ZrHfN2 [P-3m1] (+1.5% uniaxial strain along [11-20]) was studied in r2SCAN meta-GGA, where its a-axis lattice constant equals 3.163 Å, its lattice parameter c equals 10.88 Å, its mass density equals 10.39 g/cm³, its mean nearest-neighbour distance equals 2.260 Å, its minimum distance from N to its nearest neighbors equals 2.248 Å and its longest N bond length in the first coordination shell equals 2.310 Å. Within DFT (PBE), Co2CuGe2 [Pmma] (+1.6% biaxial strain in the (100) plane) is found to have an a-axis lattice constant of 4.960 Å, a lattice constant b of 3.937 Å, a lattice parameter c of 6.784 Å, a mass density of 8.188 g/cm³, a mean nearest-neighbour distance of 2.434 Å and a minimum distance from Ge to its nearest neighbors of 2.405 Å. Within DFT (PBEsol), GeSi2 [P3m1] (-3% uniaxial strain along [0001]) is found to have an a-axis lattice constant of 3.925 Å, a lattice parameter c of 9.262 Å, a mass density of 3.462 g/cm³, a mean nearest-neighbour distance of 2.350 Å, a minimum distance from Ge to its nearest neighbors of 2.364 Å and a longest Ge bond length in the first coordination shell of 2.389 Å. FeCoSi [P-3m1] (+2.4% biaxial strain in the (0001) plane) was studied in DFT (PBE), where its a-axis lattice constant equals 4.040 Å, its lattice parameter c equals 4.802 Å, its mass density equals 6.990 g/cm³, its mean nearest-neighbour distance equals 2.386 Å, its minimum distance from Si to its nearest neighbors equals 2.378 Å and its longest Si bond length in the first coordination shell equals 2.904 Å. Within DFT (PBE), TaTiGe4 [F222] is found to have an a-axis lattice constant of 5.063 Å, a lattice constant b of 8.699 Å, a lattice parameter c of 8.876 Å, a mass density of 8.824 g/cm³, a mean nearest-neighbour distance of 2.649 Å and a minimum distance from Ta to its nearest neighbors of 2.668 Å. SnZnS2 [Pm] was studied in rVV10, where its a-axis lattice constant equals 4.440 Å, its lattice constant b equals 3.938 Å, its lattice parameter c equals 6.114 Å, its mass density equals 3.969 g/cm³, its mean nearest-neighbour distance equals 2.395 Å and its ∠(a, c) of the conventional cell equals 103.8 deg. In4HgMgS8 [F-43m] was studied in r2SCAN meta-GGA, where its a-axis lattice constant equals 10.87 Å, its mass density equals 4.860 g/cm³, its mean nearest-neighbour distance equals 2.547 Å, its minimum distance from Mg to its nearest neighbors equals 2.490 Å and its longest Mg bond length in the first coordination shell equals 2.490 Å. PbSi5C5Sn [P3m1] (+0.8% biaxial strain in the (0001) plane) was studied in rev-vdW-DF2, where its a-axis lattice constant equals 3.145 Å, its lattice parameter c equals 19.43 Å, its mass density equals 5.249 g/cm³, its mean nearest-neighbour distance equals 2.014 Å, its minimum distance from Sn to its nearest neighbors equals 2.254 Å and its longest Sn bond length in the first coordination shell equals 2.254 Å. Within r2SCAN meta-GGA, MoW [Cmme] (+1% biaxial strain in the (100) plane) is found to have an a-axis lattice constant of 3.136 Å, a lattice constant b of 4.525 Å, a lattice parameter c of 9.038 Å, a mass density of 14.49 g/cm³, a mean nearest-neighbour distance of 2.748 Å and a minimum distance from Mo to its nearest neighbors of 2.746 Å. Cd4SSe2Te [P3m1] (P3m1 order with 20% unlike pairs) was studied in DFT (PBEsol), where its a-axis lattice constant equals 4.329 Å, its lattice parameter c equals 14.18 Å, its mass density equals 5.536 g/cm³ and its mean nearest-neighbour distance equals 2.619 Å. Within DFT (PBEsol), bcc elemental potassium (remark: doubtful) is found to have an a-axis lattice constant of 5.210 Å, a mean nearest-neighbour distance of 4.512 Å and a d_min(K–any atom) of 4.512 Å. When it is measured, a = 5.334 Å (bcc). Within PBE+U, Al8Co3MgO16 [P-4m2] is found to have an a-axis lattice constant of 5.782 Å and a lattice parameter c of 8.175 Å. A nanosheet of HgCdCl4 was studied in DFT (PBE), where its a-axis lattice constant equals 3.938 Å, its lattice constant b equals 6.841 Å, its mean nearest-neighbour distance equals 2.686 Å and its thickness t measured between outermost atomic centres equals 2.920 Å. Within DFT (PBEsol), VWC2 [Pmm2] (+3% biaxial strain in the (001) plane) is found to have an a-axis lattice constant of 2.843 Å, a lattice constant b of 2.940 Å, a lattice parameter c of 4.828 Å, a mass density of 10.65 g/cm³, a mean nearest-neighbour distance of 2.160 Å and a minimum distance from C to its nearest neighbors of 2.154 Å. SiCO4 [Cmmm] (at 8 GPa) was studied in PBE+D3(BJ), where its a-axis lattice constant equals 5.850 Å, its lattice constant b equals 5.974 Å, its lattice parameter c equals 2.439 Å, its mass density equals 4.055 g/cm³, its mean nearest-neighbour distance equals 1.633 Å and its minimum distance from O to its nearest neighbors equals 1.592 Å. Li4TeSeO8 [Amm2] (+1.5% biaxial strain in the (001) plane) was studied in DFT (PBEsol), where its a-axis lattice constant equals 6.368 Å, its lattice constant b equals 5.927 Å, its lattice parameter c equals 8.630 Å, its mass density equals 3.695 g/cm³, its mean nearest-neighbour distance equals 1.813 Å and its minimum distance from Se to its nearest neighbors equals 1.666 Å. SnSi3C2Ge2 [Pmm2] (+0.8% biaxial strain in the (001) plane) was studied in r2SCAN meta-GGA, where its a-axis lattice constant equals 3.420 Å, its lattice constant b equals 3.682 Å, its lattice parameter c equals 10.53 Å, its mass density equals 4.663 g/cm³, its mean nearest-neighbour distance equals 2.129 Å and its minimum distance from Si to its nearest neighbors equals 1.961 Å. TaHf2LuO8 [I-4] was studied in r2SCAN meta-GGA, where its a-axis lattice constant equals 5.103 Å, its lattice parameter c equals 10.45 Å, its mass density equals 10.27 g/cm³ and its mean nearest-neighbour distance equals 1.996 Å. Within r2SCAN meta-GGA, Nb2CN [Pmc21] (at 4.5 GPa) is found to have an a-axis lattice constant of 3.271 Å, a lattice constant b of 5.600 Å, a lattice parameter c of 5.819 Å, a mass density of 6.600 g/cm³ and a mean nearest-neighbour distance of 2.026 Å. SnGeSeTe [Pm] (at 0.5 GPa) was studied in rev-vdW-DF2, where its a-axis lattice constant equals 4.557 Å, its lattice constant b equals 4.159 Å, its lattice parameter c equals 11.55 Å, its mass density equals 6.039 g/cm³, its mean nearest-neighbour distance equals 2.730 Å and its minimum distance from Ge to its nearest neighbors equals 2.542 Å. Within rev-vdW-DF2, Ge2Y2Te5 [P-3m1] (-1% uniaxial strain along [1-100]) is found to have an a-axis lattice constant of 4.267 Å, a lattice parameter c of 17.44 Å, a mass density of 5.768 g/cm³, a mean nearest-neighbour distance of 2.982 Å, a minimum distance from Y to its nearest neighbors of 2.961 Å and a longest Y bond length in the first coordination shell of 3.210 Å. Within r2SCAN meta-GGA, 10H-zinc monosulfide [P63mc] (+0.8% biaxial strain in the (0001) plane) is found to have an a-axis lattice constant of 3.839 Å, a lattice parameter c of 30.98 Å, a mass density of 4.091 g/cm³, a mean nearest-neighbour distance of 2.337 Å, a minimum distance from S to its nearest neighbors of 2.335 Å and a longest S bond length in the first coordination shell of 2.345 Å. Experimentally, unstrained ZnS (phase not stated) has a density of 4.09 g/cm³ (300 K). Experimentally, unstrained ZnS (wurtzite 10H, P63mc) has a = 3.824, c = 31.2 Å. Within PBE+D3(BJ), VWAs2Cl2 [P-6m2] is found to have an a-axis lattice constant of 2.969 Å, a lattice parameter c of 13.63 Å, a mass density of 7.272 g/cm³, a mean nearest-neighbour distance of 2.547 Å, a minimum distance from Cl to its nearest neighbors of 2.526 Å and a longest Cl bond length in the first coordination shell of 2.526 Å. Within DFT (PBE), AlScGaInO6 [Cm] (-1.5% biaxial strain in the (001) plane) is found to have an a-axis lattice constant of 12.80 Å, a lattice constant b of 3.152 Å, a lattice parameter c of 6.062 Å, a mass density of 4.890 g/cm³, a mean nearest-neighbour distance of 1.876 Å and a minimum distance from Sc to its nearest neighbors of 2.038 Å. Within DFT (PBE), Ni2HfSb [P63/mmc] (+3% biaxial strain in the (11-20) plane) is found to have an a-axis lattice constant of 4.281 Å, a lattice parameter c of 8.516 Å, a mass density of 10.59 g/cm³, a mean nearest-neighbour distance of 2.599 Å, a minimum distance from Hf to its nearest neighbors of 2.717 Å and a longest Hf bond length in the first coordination shell of 3.338 Å. Within DFT (PBEsol), AlInSb2 [I-42d] is found to have an a-axis lattice constant of 6.339 Å, a lattice parameter c of 12.66 Å, a mass density of 5.031 g/cm³, a mean nearest-neighbour distance of 2.709 Å, a minimum distance from Al to its nearest neighbors of 2.672 Å and a longest Al bond length in the first coordination shell of 2.672 Å. InSc2Y3N6 [Cm] was studied in DFT (PBEsol), where its a-axis lattice constant equals 14.46 Å, its lattice constant b equals 3.337 Å, its lattice parameter c equals 6.658 Å, its mass density equals 5.909 g/cm³, its mean nearest-neighbour distance equals 2.282 Å and its ∠(a, c) of the conventional cell equals 103.6 deg. Within rVV10, MoSTe [P3m1] (-2% biaxial strain in the (0001) plane) is found to have an a-axis lattice constant of 3.333 Å, a lattice parameter c of 26.93 Å, a mass density of 6.552 g/cm³, a mean nearest-neighbour distance of 2.570 Å, a minimum distance from Mo to its nearest neighbors of 2.443 Å and a longest Mo bond length in the first coordination shell of 2.744 Å. Within DFT (PBEsol), Zn2PI [P3m1] is found to have an a-axis lattice constant of 4.028 Å, a lattice parameter c of 7.152 Å, a mass density of 4.769 g/cm³ and a mean nearest-neighbour distance of 2.397 Å. Within PBE+U, Ca2CrNiO5 [Ima2] is found to have an a-axis lattice constant of 14.98 Å, a lattice constant b of 5.654 Å and a lattice parameter c of 5.433 Å. Hf2Si3C4Ge [R3m] (-1.5% biaxial strain in the (0001) plane) was studied in rev-vdW-DF2, where its a-axis lattice constant equals 3.144 Å, its lattice parameter c equals 46.80 Å, its mass density equals 6.987 g/cm³, its mean nearest-neighbour distance equals 1.993 Å, its minimum distance from Hf to its nearest neighbors equals 2.057 Å and its longest Hf bond length in the first coordination shell equals 2.263 Å. SnGe7 [Pmm2] was studied in DFT (PBE), where its a-axis lattice constant equals 4.153 Å, its lattice constant b equals 8.322 Å, its lattice parameter c equals 5.876 Å, its mass density equals 5.127 g/cm³ and its mean nearest-neighbour distance equals 2.519 Å.